r²SCAN+rVV10 predicts that trigonal ordered MoSe0.5S1.5 (P3m1) has a mh* (ab plane) of 0.74 m_e and a mh* (∥ c) of 1.2 m_e.
r²SCAN gives triclinic UEu2K4Ge4O16 (P-1) a hole effective mass mh* at 17° from [010] of 6.4 m_e and an effective mass of holes in a direction inclined at 18° to [110] of 37 m_e.
r²SCAN+rVV10 gives monoclinic ordered Cs0.5Rb1.5NpS3 (C2/m) a mh* (∥ b) of 1.6 m_e, a mh* (29° from c*) of 2.3 m_e and an effective mass of holes in a direction inclined at 6° to [10−1] of 3.9 m_e.
r²SCAN predicts that monoclinic TaSrNa5P4 (Cc) has a mh* (4° from c*) of 3.3 m_e, a mh* (∥ b) of 6.2 m_e and a hole mass 4° off the a-axis of 12 m_e.